formula & symmetry & case & method & remark & result \\
\hline
InSbSe2 & R3m & - & optB88-vdW & - & reciprocal of the direction-averaged inverse hole effective mass 0.176 m0 \\
Cd$_3$Be$_5$S$_4$Se$_4$ & P3m1, no. 156 & - & GGA-PBEsol & - & reciprocal of the direction-averaged inverse hole effective mass 0.365 m0 \\
Na4MgSi2Se6 & C2 & - & HSE & doubtful & reciprocal of the direction-averaged inverse hole effective mass 1.299 m0 \\
CIn$_4$Cl$_6$O & R3m, no. 160 & P = 1 GPa & r2SCAN+D3(BJ) & doubtful & reciprocal of the direction-averaged inverse hole effective mass 1.127 m0 \\
Cd$_2$Mg$_4$S$_3$Se$_3$ & P3m1, no. 156 & - & r²SCAN & - & reciprocal of the direction-averaged inverse hole effective mass 0.497 m0; polycrystalline shear modulus in the Voigt-Reuss-Hill approximation 18.20 GPa; VRH-averaged elastic modulus E 49.17 GPa; stiffness matrix element C11 80.95 GPa; stiffness matrix element C12 45.85 GPa \\
C$_8$H$_8$BrNSe$_2$ & P2$_1$, no. 4 & - & r2SCAN+D3(BJ) & - & reciprocal of the direction-averaged inverse hole effective mass 4.438 m0 \\
ZrTi2GeO8 & Cm & - & GLLB-SC & doubtful & reciprocal of the direction-averaged inverse hole effective mass 5.836 m0 \\
In$_2$CS & I-42d, no. 122 & - & r²SCAN & - & reciprocal of the direction-averaged inverse hole effective mass 0.216 m0; median optical transition energy E$_{med}$ 5.026 eV \\
NOIF4 & I4cm & at 1 GPa & AK13 & doubtful & reciprocal of the direction-averaged inverse hole effective mass 7.648 m0 \\
Na$_3$Ba$_3$P$_2$Bi & P-62m, no. 189 & P = 3 GPa & GLLB-SC & - & reciprocal of the direction-averaged inverse hole effective mass 0.426 m0 \\
cubic PbTiO3 & Pm-3m & - & r2SCAN+rVV10 & - & reciprocal of the direction-averaged inverse hole effective mass 0.443 m0 \\
Ag2PbSnO4 & P-6m2 & - & r²SCAN & - & reciprocal of the direction-averaged inverse hole effective mass 0.731 m0 \\